Relaxed structures from a DFT study of interstitial O near the interface of amorphous HfO2 on amorphous InGaZnO4

They can include metastable forms and reference structures, such as a clean host or a free molecule. Learned potentials proposed many of the starting structures, and made any amorphous part.

A periodic cell (Ga20Hf40In20O161Zn20), relaxed in r2SCAN:
261
Lattice="11 0 0 0 11 0 0 0 26.3517" pbc="T T T"
O 7.848 1.099 0.056
O 6.015 8.463 0.141
In 1.689 9.392 0.224
O 4.38 5.756 0.418
O 5.156 0.16 0.457
Ga 0.848 4.426 0.685
O 3.405 8.341 0.651
In 9.508 2.244 0.852
O 10.346 5.664 0.866
Zn 5.189 2.102 0.953
O 0.181 8.024 1.152
O 7.606 9.847 1.55
Zn 6.907 7.558 1.641
O 7.153 5.513 1.651
In 4.813 9.642 1.817
In 1.847 1.164 1.876
O 0.692 2.934 1.941
In 9.659 9.583 1.877
O 0.7 10.38 1.858
Zn 7.223 0.681 2.039
O 1.812 5.458 1.976
In 3.604 6.677 2.122
O 3.622 2.298 2.163
Ga 8.969 5.592 2.207
O 6.547 2.513 2.33
O 8.729 7.523 2.328
Ga 0.646 6.863 2.534
O 9.183 3.753 2.598
O 9.187 0.998 2.66
Zn 6.134 4.311 2.83
O 5.261 7.813 2.84
O 3.183 10.61 2.765
Zn 2.917 3.913 2.886
O 2.005 7.918 3.153
O 5.812 10.943 3.369
O 4.497 5.014 3.493
Ga 1.639 9.726 3.474
O 10.424 6.006 3.643
Zn 4.252 1.11 3.664
Zn 8.107 2.525 3.773
In 0.037 3.898 3.764
O 10.253 9.355 3.974
O 1.184 0.81 4.056
O 7.587 5.978 4.509
In 8.997 7.631 4.522
In 10.156 0.483 4.553
O 1.916 4.008 4.559
In 5.588 7.099 4.795
Ga 6.766 10.358 4.81
O 6.799 3.221 5.038
O 7.129 8.606 4.987
O 10.09 2.725 5.18
O 2.37 9.79 5.237
O 8.138 0.586 5.258
O 3.756 2.032 5.34
O 3.498 6.642 5.265
In 3.626 4.568 5.615
Ga 7.26 4.778 5.863
In 2.017 0.869 6.053
Zn 5.489 2.118 6.078
O 1.742 8.813 6.1
O 5.84 0.074 6.244
O 5.628 5.509 6.356
O 9.783 7.547 6.51
O 10.954 10.963 6.473
Ga 3.015 7.622 6.689
Zn 10.91 9.057 6.763
Ga 10.539 3.11 6.924
O 4.738 8.363 6.867
Ga 7.755 0.914 7.09
O 10.966 4.822 7.422
O 8.299 4.853 7.391
Ga 4.811 10.116 7.432
O 0.99 2.078 7.611
O 6.486 2.163 7.723
O 3.278 4.346 7.66
Ga 9.618 6.148 7.668
O 3.119 10.845 7.655
O 9.172 2.162 7.779
Zn 5.701 6.847 7.773
O 8.53 10.539 8.049
Zn 1.634 5.233 8.245
O 2.09 7.159 8.192
In 10.412 0.499 8.499
O 7.319 7.2 8.721
O 0.508 9.563 8.764
O 5.782 10.388 8.939
In 7.77 3.426 8.952
Zn 2.044 2.297 9.196
Ga 2.317 10.054 9.151
Ga 4.229 4.47 9.349
O 4.569 6.385 9.293
In 7.534 9.177 9.25
Zn 5.507 1.303 9.449
O 10.206 6.693 9.365
O 3.969 2.606 9.6
O 3.589 8.936 9.871
O 6.118 4.422 10.048
Ga 2.892 7.156 9.964
Ga 10.839 8.377 10.057
O 2.082 0.469 10.234
O 2.447 5.261 10.16
O 7.17 1.897 10.308
O 10.089 0.986 10.467
O 9.025 3.955 10.581
In 6.352 6.564 10.614
O 9.235 9.094 10.629
Ga 9.65 5.673 10.819
O 1.381 2.732 11.005
O 1.345 7.877 10.985
O 6.453 8.763 11.05
Ga 4.834 9.73 11.112
O 5.026 0.55 11.279
In 8.304 0.567 11.378
Zn 0.662 0.6 11.595
In 3.413 1.781 11.586
Zn 6.781 3.277 11.738
Ga 1.772 4.375 11.734
O 8.214 6.423 11.661
O 0.023 5.154 11.918
O 4.806 6.698 12.036
O 3.573 3.845 12.19
In 9.876 3.18 12.428
In 8.606 8.417 12.596
O 0.317 9.914 12.555
O 4.156 9.304 12.771
O 7.962 2.105 12.897
Ga 4.549 5.163 12.91
Ga 1.112 8.277 12.905
O 8.102 10.46 13.068
O 10.804 1.533 13.229
O 6.263 4.424 13.222
O 2.657 0.956 13.328
O 10.43 7.455 13.334
O 2.029 6.648 13.422
Zn 5.483 8.078 13.419
O 1.233 3.901 13.616
Zn 7.777 5.774 13.736
O 7.248 7.613 13.889
O 9.412 4.56 13.988
Zn 10.324 10.675 13.97
Hf 0.23 5.699 14.124
Zn 3.297 10.258 14.152
Hf 1.469 2.093 14.467
Hf 7.464 0.936 14.643
O 4.27 5.444 14.745
O 1.852 8.807 14.734
O 5.684 2.214 15.087
Hf 3.002 7.088 15.244
O 4.724 8.158 15.293
Hf 5.703 4.194 15.409
O 9.019 10.863 15.41
O 0.708 0.291 15.525
O 8.468 2.34 15.729
O 7.363 5.197 15.709
O 6.125 10.803 15.731
O 2.916 2.578 15.846
O 1.653 5.626 15.827
O 0.145 2.779 15.936
O 10.205 6.009 15.904
O 3.392 10.674 16.049
Hf 9.203 4.256 16.198
Hf 4.545 1.222 16.522
Hf 10.048 1.15 16.587
Hf 5.841 9.006 16.73
Hf 1.335 9.701 16.698
O 7.531 8.049 16.918
O 2.421 7.827 17.125
O 10.816 8.254 17.127
O 5.409 4.273 17.35
Hf 0.609 6.403 17.434
Hf 1.781 3.345 17.461
O 10.895 4.332 17.647
O 10.489 10.594 17.843
O 5.1 7.39 17.904
O 5.866 1.464 18.034
O 8.327 4.608 17.975
Hf 6.757 6.093 18.131
Hf 9.049 8.758 18.126
O 9.349 1.988 18.3
O 3.48 2.27 18.259
O 2.269 10.256 18.335
O 2.123 5.139 18.547
O 5.116 9.914 18.496
O 1.038 1.967 18.633
O 7.976 10.406 18.572
Hf 3.564 8.494 18.985
Hf 5.218 3.213 19.143
O 8.124 7.183 19.183
Hf 9.832 3.8 19.305
O 10.602 6.124 19.314
Hf 9.662 0.436 19.639
Hf 6.31 0.247 19.729
Hf 2.561 0.843 19.662
O 5.861 5.289 19.703
O 1.68 7.774 19.673
O 9.983 8.889 19.983
O 6.848 2.512 20.149
O 4.562 1.28 20.365
Hf 1.396 5.767 20.359
O 0.506 0.168 20.603
O 8.658 4.806 20.56
O 4.274 7.604 20.643
O 2.993 9.928 20.602
O 0.446 4.033 20.711
O 9.687 2.218 20.763
O 4.153 3.848 20.772
O 8.1 0.185 20.924
Hf 9.267 6.744 20.897
Hf 0.813 9.123 21.009
O 2.269 1.998 21.363
O 5.971 9.942 21.438
Hf 4.681 5.736 21.566
Hf 7.519 3.567 21.708
O 0.176 7.044 21.741
O 7.889 7.869 21.848
Hf 0.382 2.25 21.854
O 2.554 5.953 21.979
Hf 4.176 9.251 22.237
Hf 4.114 2.354 22.299
O 6.518 5.234 22.283
Hf 7.883 9.813 22.4
O 2.071 8.715 22.602
O 10.038 9.58 22.583
O 4.013 0.255 22.828
O 6.145 2.442 22.857
O 8.973 5.72 22.862
O 5.077 7.423 23.08
O 8.684 2.952 23.249
O 4.15 4.317 23.191
Hf 1.531 6.983 23.43
O 0.598 0.845 23.451
O 0.392 3.432 23.491
Hf 7.252 6.764 23.541
O 8.493 0.162 24.019
O 7.228 8.796 24.131
O 3.241 2.161 24.283
Hf 9.684 4.466 24.321
Hf 10.378 10.461 24.365
O 3.951 9.307 24.498
O 6.1 0.341 24.558
Hf 7.284 2.035 24.562
O 0.099 6.063 24.605
O 2.957 6.378 24.694
Hf 4.102 0.282 24.853
O 5.887 5.888 24.868
O 0.591 8.68 24.893
Hf 1.182 2.12 24.984
Hf 3.991 4.395 25.151
O 8.479 6.394 25.257
Hf 4.582 7.47 25.283
O 8.24 3.637 25.614
O 5.563 3.115 25.687
Hf 7.252 10.069 25.793
O 10.768 0.875 25.917
O 10.738 3.415 25.889
Hf 10.145 7.317 25.863
O 9.279 9.299 25.92
O 2.247 3.75 25.999
O 2.352 0.441 26.106
Zn 6.87 4.891 26.205

A periodic cell (Ga20Hf40In20O161Zn20), relaxed in r2SCAN:
261
Lattice="11 0 0 0 11 0 0 0 26.3517" pbc="T T T"
O 7.874 1.051 0.042
O 6.05 8.38 0.083
In 1.714 9.305 0.221
O 5.173 0.087 0.442
O 4.391 5.669 0.395
O 3.455 8.279 0.586
Ga 0.859 4.312 0.711
In 9.535 2.147 0.893
O 10.397 5.602 0.89
Zn 5.222 2.024 0.982
O 0.167 7.981 1.123
Zn 6.932 7.424 1.546
O 7.572 9.8 1.516
O 7.154 5.385 1.669
In 9.63 9.534 1.838
In 4.881 9.554 1.794
O 0.715 10.304 1.843
In 1.883 1.06 1.883
O 0.705 2.813 1.972
O 1.839 5.316 1.989
Zn 7.252 0.61 2.078
In 3.636 6.586 2.099
O 3.65 2.174 2.202
Ga 8.975 5.512 2.212
O 6.597 2.424 2.34
O 8.73 7.429 2.264
Ga 0.654 6.751 2.441
O 9.22 3.687 2.641
O 9.232 0.91 2.673
O 5.328 7.721 2.76
O 3.22 10.454 2.765
Zn 2.978 3.796 2.931
Zn 6.184 4.197 2.934
O 2.063 7.816 2.938
Ga 1.654 9.605 3.413
O 5.838 10.851 3.419
O 4.517 4.945 3.513
O 10.46 5.964 3.639
Zn 4.229 0.938 3.712
Zn 8.181 2.418 3.834
In 0.088 3.863 3.78
O 10.073 9.325 3.894
O 1.27 0.564 4.117
O 7.629 5.949 4.5
In 9.045 7.591 4.516
In 10.22 0.343 4.616
O 1.976 3.986 4.595
In 5.712 7.109 4.724
Ga 6.824 10.345 4.867
O 6.8 3.231 5.006
O 7.187 8.592 5.012
O 3.62 6.835 5.114
O 10.208 2.639 5.197
O 1.396 8.964 5.169
O 8.181 0.625 5.258
O 3.758 1.817 5.37
In 3.606 4.788 5.606
O 2.648 9.611 5.671
Ga 7.263 4.773 5.87
In 2.054 0.747 6.14
Zn 5.461 2.142 6.065
O 5.639 5.548 6.338
O 5.963 0.075 6.351
Ga 3.091 7.937 6.434
O 9.82 7.534 6.502
O 0.031 10.792 6.543
Ga 10.613 3.099 6.942
O 4.83 8.44 6.941
Zn 0.269 8.792 6.87
Ga 7.747 0.96 7.098
O 0.028 4.815 7.444
O 8.315 4.879 7.383
O 1.007 2.011 7.626
O 3.226 4.534 7.63
Ga 9.688 6.13 7.632
O 1.785 7.493 7.597
Ga 4.899 10.162 7.56
O 6.474 2.241 7.709
O 9.192 2.178 7.768
Zn 5.702 6.888 7.761
O 3.223 10.906 7.83
O 8.493 10.584 8.078
Zn 1.671 5.622 8.186
In 10.412 0.445 8.468
O 7.32 7.215 8.74
In 7.798 3.474 8.933
O 0.596 9.598 8.88
O 5.816 10.438 9.11
Zn 2.018 2.33 9.198
Ga 4.189 4.564 9.294
O 4.549 6.459 9.275
O 10.287 6.705 9.349
In 7.597 9.174 9.274
Ga 2.386 10.062 9.284
Zn 5.492 1.425 9.455
O 3.932 2.708 9.579
O 6.104 4.481 10.032
O 3.654 8.946 9.998
O 2.416 5.431 10.147
Ga 10.922 8.368 10.104
O 2.129 0.51 10.336
O 7.176 1.979 10.288
O 10.081 0.969 10.436
Ga 3.176 7.181 10.541
O 9.055 3.992 10.561
In 6.348 6.587 10.597
O 9.288 9.048 10.631
Ga 9.644 5.717 10.79
O 1.322 2.807 10.967
O 1.418 7.93 11.096
O 6.5 8.757 11.097
Ga 4.955 9.868 11.096
O 5.062 0.701 11.325
In 8.294 0.654 11.367
Zn 0.63 0.612 11.589
In 3.383 1.855 11.597
Zn 6.741 3.335 11.718
Ga 1.713 4.446 11.673
O 8.2 6.435 11.654
O 0.005 5.246 11.925
O 4.549 6.765 11.897
O 3.497 3.929 12.167
In 9.877 3.233 12.419
In 8.587 8.453 12.575
O 0.26 9.944 12.57
O 4.25 9.437 12.772
O 7.929 2.176 12.888
Ga 4.462 5.245 12.9
Ga 1.061 8.329 12.979
O 8.039 10.505 13.026
O 6.188 4.542 13.148
O 10.768 1.559 13.206
O 2.636 1.011 13.338
O 10.393 7.494 13.385
O 2.016 6.684 13.452
Zn 5.52 8.257 13.475
O 1.171 3.919 13.6
Zn 7.772 5.792 13.72
O 7.215 7.624 13.856
O 9.391 4.591 13.983
Zn 10.272 10.716 13.967
Hf 0.216 5.726 14.137
Zn 3.295 10.32 14.151
Hf 1.422 2.124 14.468
Hf 7.414 0.969 14.616
O 4.26 5.517 14.73
O 1.856 8.859 14.731
O 5.647 2.255 15.047
Hf 2.989 7.131 15.269
O 4.703 8.222 15.308
Hf 5.676 4.231 15.389
O 8.96 10.877 15.386
O 0.663 0.315 15.515
O 8.419 2.353 15.718
O 7.345 5.205 15.679
O 6.084 10.831 15.714
O 2.873 2.622 15.841
O 1.641 5.655 15.832
O 0.08 2.792 15.929
O 10.187 6.016 15.916
O 3.347 10.733 16.055
Hf 9.191 4.259 16.191
Hf 4.517 1.266 16.51
Hf 9.992 1.154 16.57
Hf 1.304 9.736 16.706
Hf 5.837 9.039 16.761
O 7.514 8.049 16.911
O 2.398 7.855 17.131
O 10.802 8.262 17.118
O 5.376 4.263 17.32
Hf 0.594 6.414 17.444
Hf 1.762 3.354 17.474
O 10.883 4.338 17.647
O 10.473 10.602 17.818
O 5.084 7.397 17.887
O 5.845 1.461 18.022
O 8.304 4.606 17.956
Hf 6.746 6.102 18.123
Hf 9.035 8.753 18.122
O 9.323 1.98 18.294
O 3.463 2.273 18.254
O 2.244 10.264 18.341
O 2.112 5.143 18.548
O 5.097 9.912 18.513
O 7.951 10.4 18.546
O 1.019 1.98 18.651
Hf 3.539 8.492 18.992
Hf 5.213 3.209 19.135
O 8.114 7.176 19.177
Hf 9.822 3.779 19.296
O 10.583 6.123 19.31
Hf 9.659 0.419 19.635
Hf 6.303 0.244 19.731
Hf 2.548 0.84 19.668
O 5.836 5.285 19.675
O 1.655 7.766 19.673
O 9.97 8.923 19.964
O 6.837 2.493 20.146
O 4.55 1.264 20.358
Hf 1.382 5.76 20.366
O 8.629 4.777 20.531
O 0.5 0.164 20.602
O 4.257 7.586 20.633
O 2.981 9.917 20.601
O 0.42 4.029 20.716
O 9.678 2.203 20.755
O 4.152 3.824 20.764
O 8.098 0.164 20.913
Hf 9.254 6.691 20.894
Hf 0.788 9.116 21.025
O 2.259 1.99 21.371
O 5.975 9.915 21.427
Hf 4.676 5.711 21.56
Hf 7.534 3.524 21.717
O 0.157 7.016 21.74
O 7.892 7.819 21.838
Hf 0.37 2.233 21.861
O 2.548 5.928 21.974
Hf 4.174 9.221 22.228
Hf 4.118 2.325 22.296
O 6.514 5.193 22.259
Hf 7.887 9.767 22.378
O 2.068 8.68 22.593
O 10.059 9.54 22.559
O 4.015 0.225 22.816
O 8.96 5.642 22.849
O 6.154 2.413 22.857
O 5.081 7.372 23.06
O 8.712 2.886 23.241
O 4.146 4.277 23.181
O 0.593 0.802 23.437
Hf 1.521 6.951 23.435
O 0.4 3.39 23.51
Hf 7.252 6.709 23.541
O 8.501 0.108 23.998
O 7.242 8.751 24.1
O 3.248 2.118 24.279
Hf 9.676 4.417 24.334
Hf 10.383 10.408 24.36
O 6.107 0.303 24.544
O 3.976 9.263 24.459
Hf 7.308 1.985 24.559
O 0.092 6.011 24.596
O 2.947 6.323 24.685
Hf 4.112 0.236 24.845
O 5.895 5.827 24.853
O 0.594 8.62 24.876
Hf 1.182 2.052 24.985
Hf 3.976 4.322 25.143
O 8.486 6.341 25.249
Hf 4.584 7.413 25.253
O 8.215 3.606 25.585
O 5.549 3.05 25.705
Hf 7.249 10.023 25.77
O 10.784 0.793 25.91
O 10.72 3.333 25.911
Hf 10.142 7.265 25.857
O 9.278 9.249 25.902
O 2.242 3.666 25.999
O 2.368 0.373 26.099
Zn 6.797 4.785 26.23

A periodic cell (Ga20Hf40In20O161Zn20), relaxed in r2SCAN:
261
Lattice="11 0 0 0 11 0 0 0 26.3517" pbc="T T T"
O 7.865 1.044 0.053
O 6.093 8.378 0.063
In 1.807 9.286 0.16
O 4.359 5.724 0.443
O 5.059 0.084 0.499
Ga 0.898 4.369 0.707
O 3.5 8.291 0.743
In 9.502 2.23 0.859
O 10.406 5.635 0.926
Zn 5.232 1.993 1.045
O 0.212 8.024 1.098
Zn 7.007 7.43 1.54
O 7.571 9.793 1.526
O 7.212 5.41 1.669
In 9.703 9.586 1.823
In 1.742 1.113 1.86
In 5.035 9.54 1.859
O 1.045 10.218 1.892
Zn 7.376 0.673 2.045
O 0.732 2.906 1.997
O 1.846 5.365 1.99
O 3.593 2.018 2.242
O 6.675 2.518 2.294
Ga 8.993 5.519 2.274
In 3.627 6.604 2.268
O 8.809 7.483 2.268
Ga 0.613 6.759 2.422
O 9.409 0.752 2.507
O 9.217 3.647 2.675
O 5.433 7.666 2.736
Zn 2.934 3.709 2.928
Zn 6.173 4.278 2.917
O 1.93 7.768 3.162
O 5.929 0.07 3.286
O 4.449 4.84 3.439
O 3.545 10.005 3.47
O 10.43 5.948 3.644
Ga 1.513 9.521 3.66
Zn 4.238 0.942 3.791
In 0.1 3.899 3.822
Zn 8.068 2.533 3.905
O 10.365 9.325 3.869
O 1.28 0.594 4.057
O 7.644 6.072 4.498
In 9.1 7.66 4.505
In 10.187 0.43 4.566
O 1.989 3.985 4.613
O 4.291 9.51 4.685
In 5.701 7.41 4.803
Ga 6.729 10.461 4.794
O 3.634 6.823 4.938
O 7.311 8.77 4.945
O 6.694 3.368 5.032
O 8.135 0.778 5.141
O 10.217 2.646 5.194
O 3.714 1.753 5.438
O 1.79 9.372 5.524
In 3.643 4.847 5.562
Ga 7.235 4.919 5.865
In 1.985 0.615 6.093
Zn 5.379 2.242 6.124
Ga 3.025 8.116 6.067
O 6.004 0.153 6.349
O 5.619 5.692 6.296
O 9.887 7.546 6.469
O 10.883 10.829 6.481
O 4.783 8.433 6.821
Zn 0.36 8.795 6.808
Ga 10.645 3.078 6.945
Ga 7.73 1.015 7.045
O 0.082 4.8 7.409
O 8.324 4.926 7.365
O 1.901 7.467 7.42
Ga 4.878 10.16 7.431
O 1.002 1.946 7.617
O 3.298 4.489 7.59
Ga 9.754 6.118 7.577
O 9.183 2.205 7.748
O 6.466 2.295 7.704
O 3.123 10.691 7.665
Zn 5.557 6.933 7.784
Zn 1.773 5.655 8.059
O 8.427 10.635 8.063
In 10.37 0.428 8.44
O 7.212 7.263 8.72
O 0.569 9.557 8.814
In 7.796 3.495 8.912
O 5.715 10.423 9.034
Zn 2.035 2.27 9.166
In 7.534 9.207 9.241
Ga 2.37 9.977 9.227
Ga 4.19 4.525 9.289
O 4.515 6.421 9.309
O 10.25 6.697 9.32
Zn 5.513 1.391 9.437
O 3.942 2.664 9.557
O 6.104 4.472 10.034
O 3.627 8.897 10.009
O 2.39 5.389 10.12
Ga 10.88 8.358 10.063
O 2.163 0.452 10.267
O 7.186 1.965 10.266
O 10.091 0.951 10.415
Ga 3.14 7.136 10.547
O 9.042 3.979 10.557
In 6.333 6.595 10.583
O 9.255 9.062 10.595
Ga 9.642 5.702 10.768
O 1.357 2.738 10.959
O 1.371 7.907 11.065
O 6.479 8.783 11.089
Ga 4.904 9.845 11.096
In 8.3 0.639 11.348
O 5.079 0.67 11.321
Zn 0.656 0.618 11.548
In 3.398 1.823 11.574
Ga 1.706 4.4 11.642
O 8.194 6.431 11.627
Zn 6.738 3.326 11.696
O 10.998 5.208 11.907
O 4.539 6.753 11.908
O 3.506 3.909 12.135
In 9.846 3.226 12.425
In 8.568 8.445 12.543
O 0.287 9.961 12.558
O 4.213 9.417 12.779
O 7.918 2.163 12.879
Ga 4.462 5.22 12.892
Ga 1.048 8.33 12.954
O 8.083 10.503 13.026
O 10.774 1.566 13.195
O 6.188 4.523 13.151
O 2.643 1.01 13.329
O 2.005 6.697 13.441
O 10.382 7.487 13.357
Zn 5.494 8.233 13.464
O 1.192 3.923 13.59
Zn 7.763 5.787 13.706
O 7.2 7.616 13.831
Zn 10.264 10.724 13.939
O 9.386 4.592 13.98
Hf 0.217 5.723 14.118
Zn 3.272 10.317 14.154
Hf 1.426 2.124 14.455
Hf 7.423 0.969 14.617
O 4.249 5.505 14.722
O 1.841 8.855 14.74
O 5.655 2.255 15.062
Hf 2.981 7.132 15.261
O 4.706 8.205 15.314
Hf 5.672 4.234 15.394
O 8.97 10.882 15.386
O 0.673 0.316 15.517
O 8.431 2.356 15.713
O 7.344 5.203 15.677
O 6.093 10.83 15.72
O 2.877 2.61 15.844
O 1.641 5.654 15.823
O 0.092 2.796 15.926
O 10.193 6.014 15.906
O 3.357 10.722 16.062
Hf 9.188 4.265 16.189
Hf 4.522 1.261 16.515
Hf 10.005 1.155 16.567
Hf 1.306 9.732 16.708
Hf 5.832 9.037 16.761
O 7.512 8.053 16.918
O 2.399 7.848 17.135
O 10.801 8.258 17.129
O 5.383 4.272 17.332
Hf 0.595 6.409 17.438
Hf 1.76 3.346 17.472
O 10.881 4.337 17.65
O 10.475 10.6 17.822
O 5.087 7.399 17.908
O 5.845 1.463 18.035
O 8.306 4.61 17.962
Hf 6.739 6.1 18.139
Hf 9.035 8.751 18.13
O 9.328 1.983 18.294
O 3.465 2.276 18.263
O 2.249 10.255 18.35
O 2.111 5.138 18.55
O 5.101 9.912 18.521
O 1.022 1.969 18.648
O 7.957 10.4 18.559
Hf 3.546 8.491 19.007
Hf 5.21 3.209 19.145
O 8.115 7.176 19.186
Hf 9.818 3.784 19.298
O 10.586 6.122 19.317
Hf 9.662 0.425 19.633
Hf 6.303 0.242 19.742
Hf 2.554 0.835 19.672
O 5.84 5.283 19.697
O 1.665 7.766 19.685
O 9.97 8.917 19.979
O 6.834 2.496 20.16
O 4.552 1.263 20.372
Hf 1.383 5.76 20.366
O 0.504 0.164 20.608
O 8.635 4.779 20.553
O 2.993 9.916 20.614
O 0.427 4.025 20.714
O 4.264 7.587 20.662
O 9.682 2.205 20.758
O 4.161 3.824 20.79
O 8.104 0.17 20.918
Hf 9.255 6.699 20.904
Hf 0.795 9.116 21.028
O 2.265 1.984 21.38
O 5.98 9.916 21.443
Hf 4.671 5.709 21.587
Hf 7.519 3.536 21.727
O 0.16 7.019 21.749
O 7.883 7.818 21.845
Hf 0.374 2.239 21.858
O 2.547 5.923 21.984
Hf 4.116 2.321 22.316
O 6.51 5.2 22.288
Hf 4.174 9.214 22.257
Hf 7.902 9.766 22.374
O 2.076 8.679 22.597
O 10.067 9.552 22.576
O 4.029 0.203 22.845
O 6.149 2.401 22.878
O 8.958 5.665 22.874
O 5.092 7.396 23.115
O 4.152 4.281 23.213
O 8.691 2.909 23.255
Hf 1.525 6.954 23.443
O 0.59 0.822 23.452
O 0.393 3.405 23.505
Hf 7.24 6.723 23.57
O 8.505 0.131 24.007
O 7.302 8.76 24.108
O 3.247 2.114 24.278
Hf 9.688 4.424 24.331
Hf 10.393 10.43 24.368
O 6.1 0.29 24.603
Hf 7.298 1.974 24.57
O 0.092 6.023 24.615
O 3.893 9.252 24.557
O 2.938 6.332 24.705
Hf 4.095 0.235 24.879
O 5.887 5.812 24.894
O 0.601 8.633 24.867
Hf 1.199 2.075 24.992
Hf 4.012 4.344 25.183
O 8.481 6.342 25.282
Hf 4.568 7.397 25.356
O 8.258 3.571 25.628
O 5.556 3.046 25.754
Hf 7.281 10.011 25.778
O 10.788 0.833 25.947
O 10.761 3.385 25.917
Hf 10.146 7.278 25.871
O 9.309 9.282 25.925
O 2.282 3.662 26.03
O 2.338 0.408 26.078
Zn 6.846 4.778 26.244
